{"formula": "m-HfO2", "case": "Sn_Hf defect, charge +1, spin 1/2, about C1 symmetry, nucleus: O with 2 Hf at 2.05 to 2.08 Å and 1 Sn at 2.10 Å, 2.71 Å from the atom with the most spin", "xc": "HSE06", "¹⁷O principal hyperfine coupling constant (smallest in magnitude) [MHz]": 2.48, "principal component of A(¹⁷O) with the second-largest magnitude [MHz]": 2.67, "principal component of A(¹⁷O) with the largest absolute value [MHz]": -18.2, "core-polarisation term of the isotropic ¹⁷O HFCC [MHz]": 5.52}
{"formula": "amorphous InGaZnO4 quenched at 270 K/ps", "case": "Zn atom (neighbours O at 1.87, 1.90, 1.96 and 2.12 Å; H at 1.79 Å; nearest metal In at 3.06 Å; 1.79 Å from the defect) at interstitial H (charge 0; as H on metal; nearest metals Zn at 1.8 Å, In at 2.1 Å, In at 2.7 Å, Ga at 3.2 Å and In at 3.5 Å)", "xc": "HSE06 on r2SCAN geometries", "remark": "a learned potential made the glass; the structure isn't a minimum in HSE06; this form is never the stable one in HSE06", "site-projected s spin magnetisation (PAW sphere) [electrons]": -0.014, "atomic p spin population (PAW sphere) [electrons]": -0.009, "d-orbital spin population in the atom's PAW sphere [electrons]": 0.083}
{"formula": "Si in-diffusion saddle point for the mixed Al–Sc termination of Al3Sc(111)", "case": "1.1 Si atoms/nm², between its most stable site on the surface and that up to 2.15 Å deep", "xc": "rev-vdW-DF2", "remark": "the saddle leads to a state with a displaced host atom", "lower of the two Si vibrational frequencies perpendicular to the path (host atoms fixed) [cm^-1]": 197, "higher of the two Si vibrational frequencies perpendicular to the path (host atoms fixed) [cm^-1]": 303}
{"formula": "Sn-doped polar orthorhombic HfO2 (Pca2₁) with Sn on 12.5% of cation sites", "case": "stress-free, one quasi-random Hf28Sn4O64 cell, uniform polarization reversal with oxygen crossing the cation planes, through Pbcm", "xc": "r2SCAN", "remark": "the same calculation in r2SCAN+rVV10 missed its lab check; real films switch at far lower fields", "forward-switching intrinsic E_c, from the steepest gradient of the energy–polarization path [MV/cm]": 17.3, "intrinsic E_c from the steepest slope of the path (backward) [MV/cm]": 17.4}